1. C₁₂H₈Br₂CoN₄ [Pnnm]: HSE06 calculated band gap 2.95 eV
2. C10H26Cl2MgN6O8 [P-1]: r2SCAN+rVV10 VB1–VB2 splitting 0.19 eV
3. LiTi₃S₆ [P3̄m1]: r2SCAN+rVV10 electronic density of states at the Fermi level N(E_F) 0.36 per eV per atom
4. SrMgPt2Al2 [P-3m1]: r2SCAN mean atomic volume 20.4 Å3/atom